Computed values

- low-density a-InGaZnO4 (ρ = 4.75 g/cm³), Ga atom (bonded to 4 O; 2.21 Å from the defect) at interstitial H (charge +1; as a hydroxyl; nearest metals Ga at 2.2 Å, Zn at 2.3 Å, Zn at 2.4 Å, In at 3.1 Å and Ga at 3.1 Å): HSE06 on r2SCAN geometries (remark: such values missed their lab check; a learned potential made the glass; includes a lasting rearrangement of the glass) NQCC C_Q for Ga-71 20.8 MHz
- HF-treated MoO3(010) (alpha phase, bare before treatment, 10.8 molecules adsorbed per nm²), surface unit cell of 1.29 nm²: r2SCAN+rVV10 (remark: a rebuilt layer, which a real surface needn't reach; from a provisional projection; the slab may be too thin) ⟨ICOHP⟩ of intact O–Mo back bonds, before modification, surface O sites taking up 1 added H -7.20 eV, bond-averaged ICOHP for intact back bonds from surface O with 1 added H to neighboring Mo, after modification -5.37 eV
- 3C-SiC (F-43m) with B on 0.926% of the Si sites (4.5×10²⁰ cm⁻³), periodic array of neutral dopants, at the undoped r2SCAN lattice, no spin-orbit coupling: LAK on r2SCAN geometries (remark: not checked against measurements) band velocity at EF normalised to the undoped value after correction for band folding by the dopant array 0.96, unfolded-band spectral weight at kF 86 %, boron admixture in the band at the Fermi energy 1.3 %, contribution of the replaced host atom to the band at the Fermi surface before doping 0.3 %
- Co/Co(0001), single adatom at a B-type step: transition-state theory on RPBE (remark: the same calculation in r2SCAN+rVV10 missed its lab check on barriers; the prefactor is assumed, and may be tenfold off) per-path rate constant for interlayer exchange down the step at 25 °C 3.5e+07 s⁻¹, per-path rate constant for interlayer exchange down the step at 100 °C 3.3e+08 s⁻¹, per-path rate constant for interlayer exchange down the step at 250 °C 4.3e+09 s⁻¹, per-path rate constant for interlayer exchange down the step at 400 °C 1.8e+10 s⁻¹
- rock salt AlN with Zn on 16.7% of the cation sites and Hf on 16.7% of the cation sites, stress-free, one quasi-random Al32Zn8Hf8N48 cell: HSE06 on r2SCAN+rVV10 geometries (remark: not checked against measurements) VBO vs. wurtzite phase, anion-site alignment 0.15 eV, conduction band minimum relative to that of the wurtzite phase, anion-aligned -0.24 eV
- Al3Ni2 (P-3m1), randomly located aluminum vacancy defects (V_Al), Al-site fraction 5%, overall site fraction 3.0/100: PBEsol typical nearest-neighbour Ni–Ni separation 2.67 Å, typical distance d(Ni–Al) to the closest Al atom 2.40 Å, typical nearest-neighbour Al–Al separation 2.71 Å
- Ta((CH3)3CNH)(NH3) adsorbed on N-terminated ε-TaN(10-11): optB88-vdW//rev-vdW-DF2 (remark: the same calculation in rev-vdW-DF2 missed its lab check) ΔEf [Ta(s), CH4(g), NH3(g), H2(g) reference] 0.24 eV
- polar orthorhombic (Pca21) HfO2 with Sc on 3.12% of the cation sites and F on 1.56% of the anion sites, σ = 0, one Hf31ScO63F SQS supercell, coherent polarization reversal with polar/spacer layer exchange: HSE06 on r2SCAN+rVV10 geometries (remark: another path to the same state is lower) calculated Eg (at the transition state) 6.81 eV